Calculated properties

Q: What does rev-vdW-DF2 give for HCOO* on CO-precovered Ru(0001), 9.8 CO nm⁻² (lateral cell area: 1.02 nm²)?
A: The shortest O-Ru distance (adsorbate O, surface Ru) is 2.12 Å, the longest intra-adsorbate O-C bond length is 1.30 Å and the C–H bond distance in the adsorbate is 1.10 Å.

Q: What does r2SCAN+rVV10 give for O2 adsorbed on a bare RuAl(110) slab (1.00 intact molecules per nm²) (remark: at best metastable, as a reacted form is lower in r2SCAN+rVV10)?
A: The shortest adsorbate–surface O–Ru distance is 1.93 Å and the largest Δr(O–O) upon adsorption is 0.178 Å.